Computed values

When a C atom (in a molecule with no bond to the surface; bonded to 3 H and Si) of intact adsorbed SiHMe(OEt)2 on OH-terminated α-cristobalite SiO2(101) bearing 4.9 single Si–OH groups per square nanometer (surface concentration Γ = 0.61 nm⁻²) is calculated with r2SCAN+rVV10, the bond length C-H is 1.09 Å, the bond length C-Si is 1.84 Å and the height above the adsorbate-free surface's top heavy atom is 1.8 Å. We ran r2SCAN+rVV10 on a C atom (in C5H7O2; bonded to 3 H and C; one of 2 alike) of reacted acetylacetone (enol) (split into C5H7O2 (on La) and H (on O)) on unfunctionalized (0001) face of hexagonal La2O3 (surface concentration Γ = 0.83 nm⁻²) (remark: other products may be lower) and found that its bond length C-H is 1.09 Å, its bond length C-C is 1.50 Å and its height above the adsorbate-free surface's top heavy atom is 3.0 Å. We ran r2SCAN+rVV10 on a C atom (in a molecule with no bond to the surface; bonded to 3 H and Si; one of 3 alike) of intact adsorbed SiMe3(NMe2) on hydroxylated α-Al2O3(0001), with 15.3 bridging OH per nm² (coverage 0.73 per nm²) and found that its bond length C-H is 1.09 Å, its bond length C-Si is 1.87 Å and its height above the adsorbate-free surface's top heavy atom is 3.1 Å. When a C atom (in C6H14N; bonded to H, N and 2 C; C-N 1.48 Å, C-C 1.53 Å) of the adsorbed product of the step SiH3* → SiH2* + H* (earlier: SiH3(NiPr2) dissociates at its bond to NiPr2) on bare TiO2 anatase (101) surface (surface concentration Γ = 0.86 nm⁻²) is calculated with r2SCAN+rVV10 (remark: the product may have lower forms), the bond length C-H is 1.09 Å and the height above the adsorbate-free surface's top heavy atom is 2.1 Å.